Simulation summary

When Cd6Si2N (Fm-3m) (on the lattice of Mg6Si2N) is calculated with LAK, the electronic density of states near the Fermi level (within about 0.2 eV) is 0.249 states/eV per atom. When trigonal AlCo2Ge2 (P-3m1, #164) (fixed Co2AlSi2 cell) is calculated with LDA, the electronic density of states near the Fermi level (within about 0.2 eV) is 0.306 states/eV per atom. When triclinic In2CdZnLi2Se6 (P1, #1) is calculated with r²SCAN, the average electron effective mass is 0.18 m_e. We ran optPBE-vdW on WNi3 (I4/mmm) and found that its formation energy is -0.08 eV atom⁻¹. When rhombohedral ordered AlSb0.75As0.25 (R-3m, #166) (pressurized to 6 GPa) is calculated with LDA, the volume is 19.9 A^3/atom. When FrAgCu2Se2 (C2/m) (+2% biaxial strain in the (010) plane) is calculated with r²SCAN, the cell length a is 10.13 Å, the unit cell dimension b is 5.271 Å, the lattice parameter c is 7.429 Å, the theoretical density is 5.158 g cm⁻³, the nearest-neighbor distance averaged over all atoms is 2.567 Å and the shortest Se nearest-neighbour distance is 2.279 Å. When tetragonal Pt2FeSb (I4/mmm, #139) (fixed FeRh2Sb cell) is calculated with GGA-PBEsol, the nearest-neighbor distance averaged over all atoms is 2.702 Å and the mean Pt-site bond distance (CN = 12) is 2.741 Å. We ran r2SCAN+D3(BJ) on triclinic VS2IBr (P-1, #2) (fixed NbS2IBr cell) and found that its lowest zone-center optical phonon frequency (negative if imaginary) is 58.41 cm⁻¹. We ran r²SCAN on wurtzite BeTe (P63mc, #186) (pressurized to 1 GPa) and found that its cell length a is 3.967 Å, its lattice parameter c is 6.556 Å, its theoretical density is 5.078 g cm⁻³, its nearest-neighbor distance averaged over all atoms is 2.436 Å, its shortest Be nearest-neighbour distance is 2.436 Å and its longest Be–neighbour distance in the first coordination sphere is 2.447 Å. In the lab, BeTe (zincblende, F-43m) at ambient pressure shows a density of 5.09 g/cm³ (calculated (X-ray) density). We ran vdW-DF3-opt1 on AlSiCN (P3m1) (+3% biaxial strain in the (11-20) plane, other dimensions held) and found that its strain energy is 28.38 meV per atom and its mean in-plane normal stress in the tension-positive convention is 13.83 GPa. When NiSnIn (Imma) is calculated with r2SCAN+rVV10, the formation energy is -0.05 eV atom⁻¹. We ran GGA-PBEsol on orthorhombic HgSrBaP2 (Cmc21, #36) and found that its volume is 27.4 A^3/atom.